crystal	case	method	remark	result
amorphous SiO2 carrying 2.1 O-bound trimethylsilyl groups and 2.1 OH on each square nanometer	etch step (*O)3Si(OH) + HF(g) + H2O(g) → (*O)2SiF(OH) + *OH + H2O(g) (HF breaking the Si-O back bond, with H2O as the proton's relay), scission of the 1.61 Å bond at the Si with starting Si-O bonds of 1.60, 1.61, 1.62 and 1.65 Å, in-plane cell area 1.45 nm²	rev-vdW-DF2//r2SCAN+rVV10	not checked against measurements; one patch of a glass that a learned potential made; one site of one small amorphous model	co-adsorption energy of both molecules before reaction (negative if bound) -1.12 eV; reaction energy (from the separated reactants to the separated products) 0.81 eV; reaction energy (from the separated reactants to the separated products, at the best site found) -0.94 eV
(0001) β-Si3N4 bearing 6.0 Si-H bonds and 6.0 NH groups per nm²	etch step (*N)2(*NH)SiH + HF(g) + NH3(g) → (*N)(*NH)SiHF + *NH + NH3(g) (HF breaking the Si-N back bond (to *N), with NH3 as the proton's relay), 1.50 nm² slab model	HSE06-D3(BJ)//r2SCAN+rVV10	not checked against measurements	co-adsorption energy of both molecules before reaction (negative if bound) -1.09 eV; reaction energy (from the separated reactants to the separated products) 0.06 eV; reaction energy (from the separated reactants to the separated products, at the best site found) -0.34 eV; reaction energy (from the separated reactants to the adsorbed products, before desorption) -0.26 eV